We ran r²SCAN on Tl2Cu2MnS4 (space group C2/m) and found that its magnetization is 0.23 T and its spin polarisation P(EF) is 45 %.